Ta2PtSn3 [No. 164]; DFT (r2SCAN); volume 24.5 Å³/atom
La2CuMnO6 [P-1]; r²SCAN+rVV10; largest atomic moment 2.56 μB; magnetisation 0.00 T; lead of parallel spins over the best other order -8 meV per magnetic atom
LuIrB4 [Pbam]; DFT (r2SCAN); magnetic moment 0.00 μB/atom
ScPtAs [No. 62]; r²SCAN+rVV10; volume 16.9 Å³/atom
VPd5 [No. 141]; DFT (r2SCAN); magnetic moment 0.00 μB/atom
Cs18CrAs14O4I10 [P1]; r²SCAN+rVV10; computed band gap 0.52 eV
RbNaLiMn3P3 [No. 99]; derived from the RPA on the spins' coupling (on r²SCAN+U's orbitals); lead of the best antiparallel order over parallel spins by the RPA 438 meV per magnetic atom
SrLa3SbSe4 [No. 15]; DFT (r2SCAN); volume 30.5 Å³/atom
La2PtGe2 [No. 127]; DFT (r2SCAN); density 9.08 g/cm³; energy above competing phases 139 meV/atom; cohesive energy 5.23 eV/atom; states at Fermi level 0.33 per eV per atom
AuVSe3 [No. 63]; r²SCAN+rVV10; computed band gap 0.00 eV
Nb3C2 [No. 70]; DFT (r2SCAN); volume 13.1 Å³/atom
SrO2 [No. 87], (100) slab; DFT (r2SCAN); ionization potential 4.56 eV
FeSbO4 [No. 113]; r²SCAN+U; shear modulus 105 GPa; Young's modulus 269 GPa
FeSc2AlO6 [No. 157]; r²SCAN+U; shear modulus 94 GPa; Young's modulus 242 GPa
Zn3ZrS5 [No. 156]; r²SCAN+rVV10; volume 20.5 Å³/atom
LaNiAl3 [No. 107]; DFT (r2SCAN); density 4.81 g/cm³; energy above competing phases 47 meV/atom; cohesive energy 4.44 eV/atom; states at Fermi level 0.52 per eV per atom
KCuHfS3 [Cmcm], (001) surface; DFT (r2SCAN); surface energy 0.53 J/m2
LiAgMgSiS4 [No. 7]; r²SCANh; volume 21.1 Å³/atom
CaAl2TaS6 [No. 4]; DFT (r2SCAN); density 3.44 g/cm³; energy above competing phases 47 meV/atom; cohesive energy 4.96 eV/atom
V2CrMn4Ga [No. 139], double counting: fixed, kelvin: 600; PBEsol+DMFT at 600 K with a fixed double counting; magnetic ions' share of the states at the poorer edge of the gap by DMFT, taken as 0 if there is no gap or a wide band sets it 0.00 %
takedaite (Ca3(BO3)2); DD-r²SCANH; computed band gap 8.60 eV
LaBiPdS5 [No. 26]; r²SCAN+rVV10; density 6.08 g/cm³; energy above competing phases 89 meV/atom; cohesive energy 4.32 eV/atom
(BF3)(PF3) [P212121]; r²SCAN+rVV10; formation energy -2.76 eV/atom
Al2VBO6 [No. 62]; r²SCAN+U; density 4.03 g/cm³; energy above competing phases 10 meV/atom
In2B [No. 63]; DFT (r2SCAN); volume 20.3 Å³/atom
ZrSi2N4 [No. 9]; DFT (r2SCAN); volume 12.0 Å³/atom
K2GaAlS4 [I-4]; DFT (r2SCAN); density 2.51 g/cm³; energy above competing phases 55 meV/atom; cohesive energy 3.83 eV/atom
Co6CuP4 [No. 187]; DFT (r2SCAN); volume 10.9 Å³/atom
ReCoCu2AuGe [No. 8]; DFT (r2SCAN); density 12.84 g/cm³; energy above competing phases 84 meV/atom; cohesive energy 4.53 eV/atom; states at Fermi level 0.36 per eV per atom
Hg3ZnTe4 [No. 121]; G0W0@HSE06 with spin-orbit coupling; inversion energy by G0W0 (negative if inverted) 0.34 eV; margin of the class by G0W0 0.34 eV; lasting inversion energy by G0W0 0.34 eV
WNiSi [No. 62]; DFT (r2SCAN); volume 12.5 Å³/atom
Ni14O13F2 [R-3m]; r²SCAN+U+rVV10; volume 9.3 Å³/atom